DFT results

GaInNSb (P3m1), at 0.5 GPa / DFT-LDA / N(E) within ~0.4 eV of E_F: 0.282 states/eV per atom
Be₄HfTi₃Si₄ (beryllium hafnium titanium silicide) (P2/m, #10), [010], [001] shear strain component = +1.5% / DFT (PBEsol) / N(E) within ~0.4 eV of E_F: 0.275 states/eV per atom / strain energy per atom: 1.194 meV per atom / shear stress σ_s: 1.995 GPa
YFeNi₄C₈ (yttrium iron nickel carbide) (F4̄3m, #216), keeping the YFeNi₄O₈ lattice / DFT (PBE) / N(E) within ~0.4 eV of E_F: 0.459 states/eV per atom
Li4MnCo3O8 (R-3m) / DFT (PBEsol) (remark: doubtful) / N(E) within ~0.4 eV of E_F: 0.294 states/eV per atom
Ti3Mo3C4Si2 (P3m1) / AM05 / N(E) within ~0.4 eV of E_F: 0.491 states/eV per atom
As1 Cu6 Sb1 Se8 (Amm2, #38) / optB88-vdW / N(E) within ~0.4 eV of E_F: 0.494 states/eV per atom
L11 CoPt (R-3m), spins ferromagnetic / DFT (PBE) / N(E) within ~0.4 eV of E_F: 1.094 states/eV per atom / spin polarisation near the Fermi level: -61.91 % / maximum local spin moment: 1.899 Bohr magnetons [experimental value: CoPt (CuAuI type, P4/mmm): ordered moment 1.6 μB (for Co, atomically ordered)]
Ni5Cu3Sn4 (P3m1) / DFT (PBEsol) / N(E) within ~0.4 eV of E_F: 0.396 states/eV per atom
WPtSe₄ (tungsten platinum selenide) (Pmn2₁, #31) / LAK / N(E) within ~0.4 eV of E_F: 0.509 states/eV per atom
C1 Ge2 Si9 (P3m1, #156), (0001)-plane biaxial strain: +1.6%, cell clamped out of plane / GFN1-xTB (tight binding) / N(E) within ~0.4 eV of E_F: 0.169 states/eV per atom / strain energy per atom: 7.539 meV per atom / average in-plane stress (tensile positive): 3.437 GPa
Ti2VSnSe8 (P-3m1), -3.6% biaxial strain in the (0001) plane / PBE+D3(BJ) / N(E) within ~0.4 eV of E_F: 0.412 states/eV per atom / spin polarisation near the Fermi level: 17.15 % / maximum local spin moment: 0.955 Bohr magnetons / strain energy per atom: 23.72 meV per atom / average in-plane stress (tensile positive): -4.734 GPa
ordered Si₃.₅Ge₁.₅C₂ (R3m, #160), under biaxial strain of -2.25% in the (0001) plane / DFT (PBEsol) / N(E) within ~0.4 eV of E_F: 0.250 states/eV per atom
C4 Ge2 Pb3 Sn3 (P3m1, #156) / DFT-LDA / N(E) within ~0.4 eV of E_F: 0.254 states/eV per atom
TaRu₆N₇ (tantalum ruthenium nitride) (R3̄, #148) / r2SCAN meta-GGA (remark: doubtful: the average over energy may be far from the value at the Fermi level itself, and can even change the other way) / N(E) within ~0.4 eV of E_F: 0.460 states/eV per atom
ZrTi6N7 (C2/m), -1.6% biaxial strain in the (001) plane / DFT (PBEsol) / N(E) within ~0.4 eV of E_F: 0.382 states/eV per atom / strain energy per atom: 9.356 meV per atom / average in-plane stress (tensile positive): -9.744 GPa
TaNbVN₃ (tantalum niobium vanadium nitride) (P6̄m2, #187), P6̄m2 ordering, 0% unlike pairs / DFT-LDA / N(E) within ~0.4 eV of E_F: 0.168 states/eV per atom / total-energy difference E − E(ordered P3m1): 1.755 meV per atom
intermetallic Ti₂NbCo₄Al₅ (Pm, #6) / DFT (PBE) / N(E) within ~0.4 eV of E_F: 0.790 states/eV per atom
CoNi₃Si₂ (cobalt nickel silicide) (Pmc2₁, #26), [100], [010] shear strain component = +3% / SCAN / N(E) within ~0.4 eV of E_F: 0.488 states/eV per atom
InF₂ (indium fluoride), two-dimensional structure / BLYP / N(E) within ~0.4 eV of E_F: 0.325 states/eV per atom
CrWVO6 (P-421m) / DFT (PBEsol) / N(E) within ~0.4 eV of E_F: 0.368 states/eV per atom / spin polarisation near the Fermi level: 42.13 % / maximum local spin moment: 2.710 Bohr magnetons
Hf2ZrNbO8 (Pmm2) / DFT (PBEsol) (remark: doubtful) / N(E) within ~0.4 eV of E_F: 0.258 states/eV per atom
Ti₂NbVSe₈ (titanium niobium vanadium selenide) (Pmmm, #47) / DFT (PBE) / N(E) within ~0.4 eV of E_F: 0.547 states/eV per atom / spin polarisation near the Fermi level: 33.09 % / maximum local spin moment: 1.204 Bohr magnetons
Cr₅B₃ (chromium boride) (I4/mcm, #140), -3.6% uniaxial strain parallel to [001] / DFT (PBE) / N(E) within ~0.4 eV of E_F: 0.763 states/eV per atom / strain energy per atom: 17.24 meV per atom / uniaxial tensile stress (negative in compression): -17.11 GPa
TaNbN2 (Pm), +2% uniaxial strain along [100] / r2SCAN meta-GGA / N(E) within ~0.4 eV of E_F: 0.120 states/eV per atom / strain energy per atom: 6.014 meV per atom / uniaxial tensile stress (negative in compression): 8.580 GPa